At the optPBE-vdW level, a neutral Pd vacancy in RuRh5Pd2 (space group I4/mmm) (32-atom cell) shows a density of states within about 0.4 eV of the Fermi energy of 1.346 states/eV per atom. At the HSEsol level, Ga6RhY2 (space group P-3, No. 147) shows a density of states within about 0.4 eV of the Fermi energy of 0.451 states/eV per atom. According to TM, InMg5 (space group C2, No. 5) has a density of states within about 0.4 eV of the Fermi energy of 0.412 states/eV per atom. At the HSE12s level, Bi substituting for Ag (site 1 of 2) in 4H-Ag (space group P63/mmc) (1 in 48) shows a density of states within about 0.4 eV of the Fermi energy of 0.232 states/eV per atom. According to r2SCAN+D3(BJ)-ATM, W5Nb2Ta2 (space group Immm, No. 71) has a density of states within about 0.4 eV of the Fermi energy of 0.634 states/eV per atom and an enthalpy of mixing ΔH_mix from the I4/mmm end members Nb4W5 and Ta4W5 of 0.853 meV per atom. At the r2SCAN+rVV10 level, the point defect Ru_{Al}⁰ (next to 4 Rh and 4 Ru) in Al6CoRh3Ru2 (space group I4/mmm, No. 139) (24-atom cell) shows a density of states within about 0.4 eV of the Fermi energy of 0.278 states/eV per atom, a spin polarization near E_F of 1.73 % and a highest spin moment of any atom of 1.431 Bohr magnetons. According to r2SCAN-L, rutile vanadium dioxide (space group P42/mnm, No. 136) has a density of states within about 0.4 eV of the Fermi energy of 0.510 states/eV per atom, a spin polarization near E_F of 96.59 % and a highest spin moment of any atom of 1.077 Bohr magnetons. At the PBEsol level, the point defect Sn_{Ge} in Ni3TiGe2 (space group P63/mmc, No. 194) (1 in 12) shows a density of states within about 0.4 eV of the Fermi energy of 0.705 states/eV per atom. According to BEEF-vdW, the point defect Al_{Ge} (site 5 of 8) in Sn3Ge8Si3 (space group Cm, No. 8) (1 in 16) has a density of states within about 0.4 eV of the Fermi energy of 0.135 states/eV per atom. At the vdW-DF-cx level, CuYSi (space group P-6m2, No. 187) shows a density of states within about 0.4 eV of the Fermi energy of 0.616 states/eV per atom. According to LDA, a neutral Ba-on-In antisite (site 1 of 3) in BaAg6In6 (space group C2/m) (26-atom cell) has a density of states within about 0.4 eV of the Fermi energy of 0.367 states/eV per atom. At the PBEsol level, LaCo4B4 (space group P42/n) shows a density of states within about 0.4 eV of the Fermi energy of 0.546 states/eV per atom. At the LDA level, the point defect O_{Se} (site 3 of 4) in TaSe2 (tantalum diselenide) (space group P-6m2, No. 187) (3.12% O) (remark: doubtful: the cells may differ in a second way, such as a distortion that only some of them made, so their differences needn't come from the stated change) shows a density of states within about 0.4 eV of the Fermi energy of 0.650 states/eV per atom. At the r2SCAN level, I substituting for Te (site 3 of 6) in WMoSTe3 (space group Pm) (1 in 12) shows a density of states within about 0.4 eV of the Fermi energy of 0.305 states/eV per atom. According to HSE06, the point defect Al_{Ge} in GeCr2VSe6 (space group R3, No. 146) (1 in 4) has a density of states within about 0.4 eV of the Fermi energy of 0.109 states/eV per atom, a spin polarization near E_F of -46.59 %, a total spin magnetic moment of the cell of 31 Bohr magnetons and a highest spin moment of any atom of 3.162 Bohr magnetons. According to HSE06, the point defect Hf_{Nb} in Ru5Nb2Ti3 (space group P-1, No. 2) (1 in 6) has a density of states within about 0.4 eV of the Fermi energy of 0.362 states/eV per atom. According to r2SCAN, the point defect Mg_{Zn} in Zn2Ni9Ta (space group P4/mmm, No. 123) (1 in 8) has a density of states within about 0.4 eV of the Fermi energy of 0.656 states/eV per atom, a spin polarization near E_F of -47.67 %, a total spin magnetic moment of the cell of 8.732 Bohr magnetons and a highest spin moment of any atom of 0.507 Bohr magnetons. At the PBEsol level, FeSi-type AlPd (remark: doubtful) shows a density of states within about 0.4 eV of the Fermi energy of 0.224 states/eV per atom. According to PBEsol, InLa3Ge (space group Fmmm, No. 69) has a density of states within about 0.4 eV of the Fermi energy of 0.873 states/eV per atom and a maximum zone-centre vibrational frequency of the computational cell of 170.6 1/cm. At the HSE06 level, the point defect In_{Ge} (9-fold site) in Ni6ScGe4 (space group P-6m2, No. 187) (1 in 12) (remark: doubtful: the average over energy may be far from the value at the Fermi level itself, and can even change the other way) shows a density of states within about 0.4 eV of the Fermi energy of 0.354 states/eV per atom. At the rVV10 level, the point defect Va_{S}⁰ (site 6 of 7) in ordered MoVS3.5Se0.5 (space group P3m1, No. 156) (36-atom cell) shows a density of states within about 0.4 eV of the Fermi energy of 0.302 states/eV per atom, a spin polarization near E_F of -29.09 %, a total spin magnetic moment of the cell of 5.199 Bohr magnetons and a highest spin moment of any atom of 0.787 Bohr magnetons. At the HSE06 level, the point defect Sn_{Hg} in HgAg3 (space group Pm-3m, No. 221) (1 in 8) shows a density of states within about 0.4 eV of the Fermi energy of 0.220 states/eV per atom. At the OFR2 level, GaY3O (space group Pm-3m, No. 221) shows a density of states within about 0.4 eV of the Fermi energy of 0.601 states/eV per atom. According to HSE06+D3(BJ), Pb substituting for Ta in 1T-TaS2 (space group P-3m1) (11.1% Pb) (remark: doubtful: the cells may differ in a second way, such as a distortion that only some of them made, so their differences needn't come from the stated change) has a density of states within about 0.4 eV of the Fermi energy of 0.279 states/eV per atom.